Calculated properties

* KNbS2 (P-6m2): MVS directionally averaged hole effective mass (harmonic mean) 0.518 m₀
* LiScZr$_{2}$O$_{6}$ (#146): PBEsol (remark: doubtful) directionally averaged hole effective mass (harmonic mean) 2.957 m₀
* CuAgCdSiSe$_{2}$Te$_{2}$ (#39): HLE17 (remark: doubtful) directionally averaged hole effective mass (harmonic mean) 0.634 m₀
* silver tetracyanoborate (#215): rMGGAC (remark: doubtful) directionally averaged hole effective mass (harmonic mean) 4.194 m₀